First-principles data

gas-phase reaction of Zn(C2H5)2 with HN(CH3)2 to form Zn(N(CH3)2)(C2H5) by proton transfer and C2H6 elimination by PBE0-D3(BJ)//ωB97X-D3(BJ) (remark: the same calculation in ωB97M-V missed its lab check on activation energies) → H(TS) − H(separated reactants) at 298 K on the singlet (S = 0) surface 79.3 kJ/mol
Ge (Fd-3m), in compression along [100], other stresses relaxed by r²SCAN (remark: not checked against measurements) → compressive σ_ideal (Cauchy stress, first peak) 10.0 GPa, compressive ε_eng at σ_peak 18 %, theoretical strength as a fraction of the modulus of elasticity E 0.099
an interstitial N2 molecule in amorphous In-Zn oxide (In:Zn = 1:2), at a site beside a void where it rests at charge 0 as an N2 molecule, with N bonded to no metal, and N bonded to no metal, Fermi level at the conduction band minimum, against N2 gas by r²SCAN (remark: a learned potential made the glass; not checked against measurements; without dispersion; one site in one model) → formation energy in charge state 0 1.18 eV
the reaction CHOH* → HCO* + H* on Mo/N-terminated β-Mo2N(001) by harmonic transition-state theory on RPBE//rev-vdW-DF2 (remark: the program warned about an electronic state) → log10 k_fwd (s⁻¹) at 200 °C 6.7, log10 k_fwd (s⁻¹) at 300 °C 7.8, log10 k_fwd (s⁻¹) at 400 °C 8.6
P6_3mc ZnO with a substitutional In_Zn concentration of 5.9×10²⁰ cm⁻³ (1.39% of Zn sites), neutral dopants on a regular lattice, r2SCAN cell of the dopant-free crystal, SOC off by LAK on r²SCAN geometries (remark: not checked against measurements) → Fermi level position above the CBM 0.818 eV
a-SiO2 slab with 4.1 surface OH per nm², HfCl4 adsorbed on a full inhibitor layer of 1,2,4-triazole (bound by triazole + OH* → C2H2N3* + H2O; 3.4 per nm²), less one molecule per cell,, 1.45 nm² supercell by HSE06-D3(BJ)//r²SCAN+rVV10 (remark: not checked against measurements; one patch of a glass that a learned potential made; the slab has a lower form) → adsorption energy for molecular (undissociated) adsorption, negative if favourable -1.71 eV
gas-phase reaction Ru(tmm)(CO)2 + Si(OH)(NH2)3 → RuH(OSi(NH2)3)(tmm)(CO)2, second reactant: a molecular model of a silanol on nitride; surface modeled: silicon nitride; tmm: trimethylenemethane by transition-state theory with Eckart tunneling on PW6B95-D3(BJ)//ωB97X-D3(BJ) (remark: not checked against measurements; in ωB97M-V at 300 °C it's limited by the product's own Gibbs energy, so only an upper bound; the pair has a much lower bound form, so the molecule may stay on the site instead; the new group bends back onto the metal, which a surface may not allow; a species has a lower, rearranged form; needs a change of spin, so may be far slower; a species is a high-lying triplet, not what would really form) → log10 k_HPL (singlet pathway, T = 100 °C, k in cm³/molecule/s) -29.8, log10 k_HPL (singlet pathway, T = 200 °C, k in cm³/molecule/s) -26.8, log10 k_HPL (singlet pathway, T = 300 °C, k in cm³/molecule/s) -24.8, log10 k_HPL (singlet pathway, T = 400 °C, k in cm³/molecule/s) -23.4
gas-phase reaction Ir(allyl)(CO)2 → Ir(CO)2 + allyl by PBE0-D3(BJ) (remark: not checked against measurements; spin-orbit coupling is treated only roughly) → bond dissociation enthalpy at 298 K 333.3 kJ/mol, ΔS_rxn at 298 K and 1 bar 175 J/(mol K)
cyclo[CH2CH2CH2CH2CHCH]* -> cyclo[CH2CH2CH2CHCHCH]* + H* on Si-terminated Mo5Si3(110) by optB88-vdW//rev-vdW-DF2 (remark: the same calculation in rev-vdW-DF2 missed its lab check) → ETS − EIS, with the adsorbed reactant as initial state 0.83 eV, transition-state energy relative to the gas-phase reactant -0.61 eV
Re (P63/mmc), Ta on a lattice site (TaRe) by r²SCAN → q_Bader(Ta) 1.23 e, local magnetic moment on Ta 0.0 μ_B, relaxation volume 3.5 Å³, shortest Ta-Re interatomic distance 2.78 angstrom
gas-phase dissociative ionization e⁻ + Hf(CH2tBu)Cl3 → Hf(CH2tBu)Cl2 + Cl⁺ + 2 e⁻ by B2GP-PLYP-D3(BJ)//ωB97X-D3(BJ) (remark: not checked against measurements) → thermodynamic threshold energy at 0 K 18.33 eV
reaction Al(CH3)2Cl* + IrF6* → Al(CH3)2ClF* + IrF5* on the Al/Ir-terminated IrAl(110) surface by harmonic transition-state theory on RPBE//rev-vdW-DF2 (remark: the surface itself rearranges; further bonds break past the saddle) → base-10 logarithm of the per-site forward rate constant in s⁻¹ at 200 °C and unit coverages 10.1, base-10 logarithm of the per-site forward rate constant in s⁻¹ at 300 °C and unit coverages 10.5, base-10 logarithm of the per-site forward rate constant in s⁻¹ at 400 °C and unit coverages 10.9
amorphous In-Ga-Zn-O (In:Ga:Zn = 3:1:2), In atom (bonded to 5 O; 3.95 Å from the defect) at an O vacancy (charge +2; the missing O was bonded to 3 In and 1 Zn; nearest metals Zn at 1.9 Å, In at 2.3 Å, In at 2.4 Å, In at 2.6 Å and In at 3.4 Å) by HSE06 on r²SCAN geometries (remark: such values missed their lab check, which had only other elements; a learned potential made the glass; includes a lasting rearrangement of the glass) → C_Q(¹¹⁵In) -212 MHz
B substituting for Si at the metastable form of the coincidence interface of C54 TiSi2(001) with N-terminated wurtzite AlN(000-1), one solute per 0.79 nm² of interface, 4:9 surface-cell match, rotation angle 0.1°, AlN under 2.5% and 1.9% in-plane strain, a shortest, c longest by r²SCAN (remark: not checked against measurements; an idealized interface, with no sites tried inside the AlN; the clean interface may be only metastable; the conductor would break within itself first; includes a transfer of charge that parted faces wouldn't have) → FS segregation energy on the AlN side of the fracture with respect to substitutional solute in bulk TiSi2 (negative favors segregation) -4.08 eV
SiCl2(ad) → SiCl(ad) + Cl(ad) on Co/Si-terminated CoSi(100) precovered with 10.2 × 10¹⁴ O atoms/cm², surface cell area 1.17 nm² by optB88-vdW//rev-vdW-DF2 (remark: the same calculation in rev-vdW-DF2 missed its lab check on clean surfaces' barriers; the surface itself rearranges; the layer rearranges into a lower form than its reference; an adsorbed state may be short-lived; the layer has a lower arrangement that the search missed; the saddle has no imaginary mode on a rigid slab; may include a further rebuilding of the surface) → activation barrier for the back reaction starting from separately adsorbed products 0.74 eV
amorphous HfO2 with 6.7 OH per nm², reaction [C6H6N]* + MoCl5 → Cl* + [C6H6N]MoCl4 at a full inhibitor layer of aniline (bound by aniline + OH* → C6H6N* + H2O; 4.2 per nm²), 1.19 nm² cell, gas at 10 Pa by transition-state theory on optB88-vdW//r²SCAN+rVV10 (remark: not checked against measurements; one patch of a glass that a learned potential made; the separated products may be too high; with estimated vibrations) → log10 of the first-order rate constant for desorption of the gaseous product in s⁻¹ at 400 °C 13.1